DFT results

[DFT (r2SCAN)] YbGa₂H₂ (P3̄m1, No. 164): average volume per atom = 13.5 Å³/atom
[DFT (r2SCAN)] Sr₂Cu₃AlGe₄ (P4̄m2, No. 115): average volume per atom = 18.8 Å³/atom